DFT results

Formula & Symmetry & Theory & Remark & Volume [Å³ per atom] \\
\hline
Zr2Nb2MoC5 & R-3m, #166 & DFT (PBEsol) & - & 11.5 \\
Sr2MnSnO6 & P4/mmm & DFT (PBEsol) & not the ground state & 12.2 \\